Calculated properties

PBEsol, harmonic gives Cs2Pt3Se4 [Fmmm, #69] (element: Cs) a lowest Γ-point optical phonon frequency (PBEsol, negative if imaginary) of 44 cm⁻¹, a PBEsol wavenumber of the highest mode at q = 0 with no LO-TO correction of 238 cm⁻¹, a PBEsol frequency of the softest cell-doubling mode (negative values denote imaginary modes) of 13 cm⁻¹, a most negative imaginary-mode wavenumber calculated with the PBEsol functional (0 if none) of 0 cm⁻¹, a highest phonon frequency calculated with PBEsol of 238 cm⁻¹ and a ⟨ω_ph⟩ from PBEsol of 121 cm⁻¹.

PBEsol, harmonic gives rhombohedral BiFeO3 [R3c] a lowest Γ-point optical phonon frequency (PBEsol, negative if imaginary) of 89 cm⁻¹, a PBEsol wavenumber of the highest mode at q = 0 with no LO-TO correction of 562 cm⁻¹, a PBEsol frequency of the softest cell-doubling mode (negative values denote imaginary modes) of 47 cm⁻¹, a most negative imaginary-mode wavenumber calculated with the PBEsol functional (0 if none) of 0 cm⁻¹, a highest phonon frequency calculated with PBEsol of 562 cm⁻¹ and a ⟨ω_ph⟩ from PBEsol of 278 cm⁻¹. As measured, it has a highest zone-centre phonon of 525 cm⁻¹ (rhombohedral R3c, bulk sample, E mode, Raman spectroscopy).